First-principles data

| formula | symmetry | case | theory | remark | result |
|---|---|---|---|---|---|
| LaZrPd₂Sb₂ | P3̄m1 | - | GGA-PBEsol | - | density of states within about 0.2 eV of the Fermi energy 0.546 states/eV per atom; G_Hill 39.79 GPa; Hill Young's modulus E_H 105.8 GPa; elastic modulus C11 197.3 GPa; elastic modulus C12 86.24 GPa; elastic modulus C13 69.97 GPa |
| TiPd | P4/mmm | (110) surface, 15.8 Å film | HISS | - | density of states within about 0.2 eV of the Fermi energy 0.681 states/eV per atom |
| Ba₂Sr₆Ca | C2/m | (100) face, d_slab = 12.6 Å | HSE | doubtful | density of states within about 0.2 eV of the Fermi energy 1.259 states/eV per atom |
| NbPt₂Pd₆ | C2/m | (001) face, d_slab = 5.9 Å | r²SCAN | - | density of states within about 0.2 eV of the Fermi energy 0.909 states/eV per atom |
| CoNiAl₆ | R3m | (112̄0) face, d_slab = 4.1 Å | GGA-PBEsol | - | density of states within about 0.2 eV of the Fermi energy 0.787 states/eV per atom; DOS spin polarization near E_F -28.95 %; largest atomic spin magnetic moment 1.671 μ_B |
| Y₇Pd₂Se₂ | Imm2 | (010) face, d_slab = 7.6 Å | r²SCAN | - | density of states within about 0.2 eV of the Fermi energy 1.192 states/eV per atom |
| ordered Mg₁.₅Zn₁.₅La | R3m | - | GGA-PBEsol | - | density of states within about 0.2 eV of the Fermi energy 0.489 states/eV per atom; G_Hill 30.96 GPa; Hill Young's modulus E_H 77.64 GPa; elastic modulus C11 96.06 GPa; elastic modulus C12 35.51 GPa; elastic modulus C13 26.56 GPa |
| Ni₅CuAl₄ | P4/mmm | - | DFT-LDA | doubtful | density of states within about 0.2 eV of the Fermi energy 0.482 states/eV per atom |
| Zr3Ni4Si2 | P-62m | (10-10) surface, 10.9 Å film | GGA-PBEsol | - | density of states within about 0.2 eV of the Fermi energy 0.928 states/eV per atom |
| LiCeSn₂ | Cmcm | (001) face, d_slab = 9.0 Å | GGA-PBEsol | - | density of states within about 0.2 eV of the Fermi energy 2.598 states/eV per atom; DOS spin polarization near E_F 84.66 %; largest atomic spin magnetic moment 0.798 μ_B |
| Au₂Ag₃ | C2/m | (001) face, d_slab = 13.6 Å | r²SCAN | - | density of states within about 0.2 eV of the Fermi energy 0.250 states/eV per atom |
| SnCoGe | F4̄3m | - | HSEsol | - | density of states within about 0.2 eV of the Fermi energy 0.400 states/eV per atom; mean Fermi speed 7.624 10⁵ m/s |